First-principles data

FePtNi (No. 5), (001) surface plane, 10.6 Å film | DFT-r2SCAN | surface energy 1.89 J/m²
CrIr2 (No. 189), (10-10) surface plane, 6.2 Å film | PBEsol+SOC | work function 5.08 eV
CeNiB4 (No. 139), neutral cerium vacancy (20-fold site), 24-atom cell | N12 | density of states within about 0.4 eV of the Fermi level 1.031 states/eV per atom
W9MoSi17 (No. 5) | DFT-r2SCAN | theoretical gap between filled and empty levels 0.000 eV
CuMn2Sn2 (P2/c), Bi substituting for Sn (6-fold site), 1 in 12 | r2SCAN+rVV10 (remark: doubtful: it includes the strain energy of another functional's geometry) | substitution energy 0.56 eV
HfTa2Nb5N8 (P1), neutral N vacancy (site 1 of 8), 32-atom cell, from the pure elements | r2SCAN+SOC (remark: doubtful: it includes the strain energy of another functional's geometry) | formation energy 3.00 eV
SrMgZnGa2 (No. 119) | vdW-DF3-opt1 | density of states within about 0.2 eV of the Fermi level 0.406 states/eV per atom
YCoAl5 (P4/mmm), Ge substituting for Al (12-fold site), 1 in 20 | DFT-PBEsol (remark: doubtful: the k-mesh, or the interpolation on it, may be too coarse) | density of states within about 0.4 eV of the Fermi level 0.340 states/eV per atom
CsInBr2 (No. 15), neutral indium vacancy, 32-atom cell, from the pure elements | AM05 (remark: doubtful: it includes the strain energy of another functional's geometry) | formation energy 0.54 eV
MnRhAs (P63mc), (11-20) surface, 6.0 Å film | PBEsol+DMFT | largest lasting moment of a d shell in the paramagnet 3.763 μB | largest instantaneous moment of a d shell 3.891 μB
ZnBi2O4 (No. 12), (010) surface plane, 3.4 Å film | r2SCAN+rVV10 | theoretical band gap 2.24 eV
Hf2Zr2NbN5 (No. 107), (110) surface plane, 4.5 Å film | DFT-HSE06 | work function 2.79 eV
Ti2TaSb (P4/mmm) | SevenNet-0 (machine-learned potential) | formation energy -0.27 eV per atom
Co2NiAg (I4/mmm), (100) surface, 5.4 Å film | DFT-HSE06 | magnetic moment 1.22 μB per atom
BaSn2Te3 (No. 2), (010) surface plane, 20.9 Å film | DFT (LDA) | ionization energy 5.37 eV
Co3Cu (No. 123) | DFT-PBEsol | lowest optical phonon at the zone centre (negative if imaginary) 149.7 cm⁻¹
FeAlF6 (No. 163), neutral iron vacancy, 48-atom cell, from the pure elements | r2SCAN+rVV10 (remark: doubtful: it includes the strain energy of another functional's geometry) | formation energy 13.55 eV
Zr2Ni2GeSb (No. 122), (110) surface plane, 6.3 Å film | DFT-HSE06 | density of states within about 0.2 eV of the Fermi level 0.218 states/eV per atom
MnAl12 (No. 204), bismuth-for-manganese substitution, 1 in 4 | r2SCAN+rVV10 | substitution energy 5.22 eV
Ga2B3N3As2 (No. 8), germanium-for-arsenic substitution (3-fold site), 25% Ge | PBEsol+D3(BJ) | density of states within about 0.4 eV of the Fermi level 0.053 states/eV per atom
Ag9Cu (No. 83), (101) surface plane, 6.8 Å film | DFT-HSE06 (remark: doubtful: the k-mesh, or the interpolation on it, may be too coarse) | density of states within about 0.2 eV of the Fermi level 0.227 states/eV per atom
BaSrNiSbO6 (No. 216) | DFT (LDA) | density of states within about 0.4 eV of the Fermi level 0.270 states/eV per atom
ScHCl (No. 166) | rVV10 | density of states within about 0.4 eV of the Fermi level 0.280 states/eV per atom
Cr8N (No. 136), (100) surface plane, 8.2 Å film | DFT-PBEsol | work function 4.87 eV
La2Pd3AuSb4 (No. 21) | SG4 | density of states within about 0.4 eV of the Fermi level 0.370 states/eV per atom
LiBaGaP2 (C2/m), (001) surface, 8.3 Å film | r2SCAN+D3(BJ) | surface energy 0.66 J/m²
HfTaPd6 (No. 194), neutral interstitial carbon, 32-atom cell, from the pure elements | DFT-r2SCAN | formation energy 2.04 eV
ScMn2Al5 (No. 139) | PET-OMat-S (machine-learned potential) | lowest optical phonon at the zone centre (negative if imaginary) 171.6 cm⁻¹
Ti5AuIn4 (P4/mmm), (101) surface, 11.7 Å film | DFT (LDA) (remark: doubtful: it includes the strain energy of another functional's geometry) | surface energy 1.91 J/m²
FrCrSe2 (No. 160) | DFT-PBEsol | magnetic moment 0.75 μB per atom
NiZn2Al6 (No. 189), (10-10) surface plane, 6.0 Å film | DFT (LDA) | density of states within about 0.2 eV of the Fermi level 0.376 states/eV per atom
ordered ZnSn0.75Si0.25P2 (No. 5) | DFT-r2SCAN | hole mass (harmonic mean over directions) 0.230 m_e | energy of mixing from ZnSnP2 and ZnSiP2 in the I-42d structure 14.19 meV/atom